Calculated properties

| compound | symmetry | case | functional | remark | isotropic component of the tin-119 hyperfine tensor [MHz] | ¹¹⁹Sn dipolar hyperfine coupling T (A∥ = a<sub>iso</sub> + 2T) [MHz] |
|---|---|---|---|---|---|---|
| rutile SnO2 | P42/mnm | Ga on Sn's site, charge 0, spin 1/2, about C2v symmetry, nucleus: Sn with 6 O at 2.05 to 2.08 Å, 4.19 Å from the atom with the most spin, mean of 4 alike | r²SCAN on HSE06 geometries | the isotropic part lacks core polarization | 21.0 | -0.44 |